Simulation summary

hexagonal ordered In0.25Ga0.75N (P63mc, hexagonal) | a photovoltaic cell's simulation (drift-diffusion, with HSE06's gap and AMSET on r²SCAN's bands) | optical-to-electrical conversion efficiency under 520 nm laser irradiation 61.2 % | FF under 520 nm laser irradiation 86 % | J_sc/P_in (520 nm laser) 386 mA/W | PV cell open circuit voltage under laser light (λ = 520 nm) 1.84 V
MgGeP2 (I-42d), light: 520, lifetime: 1, gap: HSE06, bands: semilocal | a photovoltaic cell's simulation (drift-diffusion, with HSE06's gap and AMSET on r²SCAN's bands) | optical-to-electrical conversion efficiency under 520 nm laser irradiation 3.1 % | PV cell open circuit voltage under laser light (λ = 520 nm) 1.42 V | J_sc/P_in (520 nm laser) 30 mA/W | FF under 520 nm laser irradiation 72 %
rhombohedral Ir2Si3Te3 (R-3, rhombohedral), light: 520, lifetime: 1, gap: HSE06, bands: semilocal | a photovoltaic cell's simulation (drift-diffusion, with HSE06's gap and AMSET on r²SCAN's bands) | optical-to-electrical conversion efficiency under 520 nm laser irradiation 34.5 % | PV cell open circuit voltage under laser light (λ = 520 nm) 1.00 V | J_sc/P_in (520 nm laser) 416 mA/W | FF under 520 nm laser irradiation 83 %
rhombohedral ordered Mg0.2Zn0.8Te (R3m, rhombohedral), light: 520, lifetime: 1, gap: G0W0, bands: semilocal | a photovoltaic cell's simulation (drift-diffusion, with G0W0's gap and AMSET on r²SCAN's bands) | optical-to-electrical conversion efficiency under 520 nm laser irradiation 0.00 %
monoclinic Bi2AcNa2KSe6 (C2/m, monoclinic), light: 520, lifetime: 1, gap: HSE06, bands: semilocal | a photovoltaic cell's simulation (drift-diffusion, with HSE06's gap and AMSET on r²SCAN's bands) | optical-to-electrical conversion efficiency under 520 nm laser irradiation 48.4 % | PV cell open circuit voltage under laser light (λ = 520 nm) 1.49 V | J_sc/P_in (520 nm laser) 395 mA/W | FF under 520 nm laser irradiation 82 %
tetragonal ordered Cd0.5Zn0.5GeP2 (I-4, tetragonal), light: 520, lifetime: 1, gap: HSE06, bands: semilocal | a photovoltaic cell's simulation (drift-diffusion, with HSE06's gap and AMSET on r²SCAN's bands) | optical-to-electrical conversion efficiency under 520 nm laser irradiation 50.6 % | PV cell open circuit voltage under laser light (λ = 520 nm) 1.42 V | J_sc/P_in (520 nm laser) 410 mA/W | FF under 520 nm laser irradiation 87 %
monoclinic Te2S4 (C2/m, monoclinic), light: 520, lifetime: 1, gap: HSE06, bands: semilocal, shift: -0.15 | a photovoltaic cell's simulation (drift-diffusion from r²SCAN+rVV10 and HSE06, with an input set by hand) (remark: with an input set by hand) | optical-to-electrical conversion efficiency under 520 nm laser irradiation 46.7 % | PV cell open circuit voltage under laser light (λ = 520 nm) 1.36 V | J_sc/P_in (520 nm laser) 413 mA/W | FF under 520 nm laser irradiation 83 %
β-NaFeO2-type cadmium germanium nitride, light: 520, lifetime: 1, gap: HSE06, bands: semilocal | a photovoltaic cell's simulation (drift-diffusion, with HSE06's gap and AMSET on r²SCAN's bands) | optical-to-electrical conversion efficiency under 520 nm laser irradiation 53.7 % | PV cell open circuit voltage under laser light (λ = 520 nm) 1.74 V | J_sc/P_in (520 nm laser) 376 mA/W | FF under 520 nm laser irradiation 82 %